Computed values

We ran optB88-vdW on ordered Cs0.75Li0.25F (Pm-3m) (remark: doubtful: the cell and its end members may not have kept one structure) and found that its energy of mixing from LiF and CsF in the Fm-3m structure is 293.1 meV/atom.
When Al1 Ga2 N3 (P3m1) (under biaxial strain of +3% in the (0001) plane, other dimensions fixed) is calculated with MACE-MPA-0+D3(BJ) (machine-learned potential), the energy relative to the unstrained cell is 25.89 meV/atom and the mean in-plane stress, positive in tension is 11.87 GPa.